Crystal, Symmetry, System, Theory, Remark, Result
bare C54-TiSi2(001), -, "Ru atom (bonded to 4 C, and to 2 Si and 2 Ti of the surface) of intact adsorbed RuCp2, coverage 0.64 per nm²", r2SCAN on r2SCAN+rVV10 geometries, "the thin slab distorts; the surface is metastable, as it has a lower form; partly dissociated, with a bond stretched by over 18%; a bond of the surface opens", "initial-state Bader charge of Ru (no core hole) -0.64 e; Bader charge of Ru with the core hole (hole charge included) -0.80 e; number of electrons gained by the adsorbate on core-hole formation from Bader analysis, which overestimates the charge transfer 0.97"
gaseous C4H14B2Cl6N2Si2 (SMILES C[Si](C)(Cl)[NH+]1[B-](Cl)(Cl)[NH+]([Si](C)(C)Cl)[B-]1(Cl)Cl), -, "from the crystal with space group Pbca, 4 formula units per primitive cell", rev-vdW-DF2, -, average length of the Si–N bonds 1.824 Å
bare anatase TiO2(101), -, "C atom (bonded to H, C and S; one of 2 alike) of intact adsorbed thiophene, coverage 0.86 per nm²", r2SCAN on r2SCAN+rVV10 geometries, -, "initial-state Bader charge of C (no core hole) -0.29 e; Bader charge of C with the core hole (hole charge included) -1.25 e; number of electrons gained by the adsorbate on core-hole formation from Bader analysis, which overestimates the charge transfer 0.10"
decomposition of adsorbed CHC to adsorbed CH and adsorbed atomic carbon on Al/Co-terminated CoAl(110), -, -, RPBE//rev-vdW-DF2, not checked against measurements, "reaction energy E_rxn, non-interacting separate adsorbates 0.04 eV"
thermal ALD of CoSi2 with an Co[iPrNC(CH3)NiPr]2 half-cycle followed by a SiH4 half-cycle on Co/Si-terminated CoSi2(110), -, "doses: 10 Pa for 2 s then 100 Pa for 10 s, with 5 s purges, iPr-amd: N,N'-diisopropylacetamidinate", a mean-field microkinetic model on optB88-vdW//rev-vdW-DF2 (worse than guessing on published processes), "this model missed its lab check; the precursor already loosens a ligand as it lands; the model has no sink for the precursor's carbon, so any that stays limits growth; no growth of CoSi2, with solid SiC favoured; that may be false, as this functional puts deposition too far uphill", net Co atom uptake per ALD cycle at 200 °C 0.00 atoms/nm²; net Si atom uptake per ALD cycle at 200 °C 0.00 atoms/nm²; net Co atom uptake per ALD cycle at 400 °C 0.00 atoms/nm²; net Si atom uptake per ALD cycle at 400 °C 0.00 atoms/nm²
Ta(110) with 7.3 F per nm² on its terrace, -, "etch step *TaF2 + *F → TaF3(g) (the Ta is an adatom, and takes F from the terrace), 1.23 nm² cell", transition-state theory on RPBE//r2SCAN+rVV10, not checked against measurements; the products lie above the transition state, log10 of the barrier-crossing rate constant in s⁻¹ at 25 °C -1.4; log10 of the barrier-crossing rate constant in s⁻¹ at 250 °C 4.9; log10 of the barrier-crossing rate constant in s⁻¹ at 600 °C 8.2
"InP:Ca (F-43m, [Ca] = 1.2×10²¹ cm⁻³, 6.25% of the In sublattice)", -, "ordered neutral dopants, r2SCAN+rVV10 lattice parameters of the pristine host, spin-orbit coupling neglected", r2SCAN, not checked against measurements, Ω_cell × rms hole–dopant matrix element Mkk′ for k and k′ 0.76 Å⁻¹ apart at 0.25 eV from the band edge 40 eV Å³
hafnium silicate (HfSiO4), I41/amd, "La on the Hf site complexed with Y on the Hf site, charge 0, spin 1, about C1 symmetry, nucleus: O with 1 Si at 1.62 Å, 1 Hf at 2.15 Å and 1 Y at 2.60 Å, 6.67 Å from the atom with the most spin", r2SCAN on HSE06 geometries, the defect's images may have set the spin's place, ¹⁷O quadrupole coupling constant -5.82 MHz; local spin population from Voronoi analysis 0.365 electrons
monoclinic gallium(III) oxide, -, "Hf on the Ga site complexed with the Ga vacancy, charge 0, spin 1, on the Ga site with 4 O at a mean 1.84 Å and the Ga site with 4 O at a mean 1.84 Å, about C2h symmetry, nucleus: Ga with 4 O at 1.82 to 1.86 Å, 4.28 Å from the atom with the most spin, mean of 2 alike", HSE06, the isotropic part lacks core polarization, Fermi contact term for ⁶⁹Ga -2.11 MHz; axial hyperfine coupling constant b of ⁶⁹Ga (with A∥ = a + 2b) 0.13 MHz
a single Bi adatom at an A step (with a square microfacet) of Ag(111), -, -, r2SCAN+rVV10, -, closest Ag contact distance at the base of the step 2.90 Å; qB at the foot of the step 0.08 e; absolute Hirshfeld spin moment at the foot of the step 0.00 μB
copper (Cu), Fm-3m, "substitutional-interstitial Mn-B pair (Mn on the Cu site), separated by 2.06 Å, 4 host atoms adjacent to both, 5 Cu around B, 108-site supercell", r2SCAN, -, relaxation volume difference ΔΩ_rel (pair minus sum of isolated defects) -0.4 Å³; max. displacement of a matrix atom 0.27 Å; Mn Bader charge 0.71 e; shortest manganese-copper distance 2.50 Å; offset Δr(Mn) from the lattice site 0.12 Å; B Bader charge -0.37 e
gas-phase dissociation Mo(CO)(PMe3) → Mo(PMe3) + CO, -, -, CCSD(T)//ωB97X-D3(BJ), not checked against measurements; some of this molecule's thresholds have a large triples correction; a ground state's spin is unsure, bond cleavage energy at 0 K 1.62 eV